First-principles data

1. second transition state in the aqueous cleavage of the Si-O bond of Si(OSiH3)2F-OSiH3 (a cluster model of SiO2) by two HF, 3 further explicit waters, etchant at 1 mol/L, its parts already together, associative path; at this point: 2 H transfers: ωB97M-V/SMD//B3LYP-D4 Si(central)–O(leaving) Wiberg index 0.46, IAO charge on the central Si atom 1.95 e, IAO-derived partial atomic charge on the O being displaced -0.92 e
2. the first transition state in the aqueous cleavage of the Si-O bond of Si(CH3)-O at a corner of the cage Si4O6, whose other corners bear H (a cluster model of a low-k organosilicate) by HF, 3 further explicit waters, etchant at 1 mol/L, associative path; at this point: Si-F forms and H transfer: ωB97M-V/SMD//B3LYP-D4 Si(central)–O(leaving) Wiberg index 0.66, IAO charge on the central Si atom 1.78 e, IAO-derived partial atomic charge on the O being displaced -0.99 e, Wiberg bond order (WBO) of the forming silicon–fluorine bond 0.19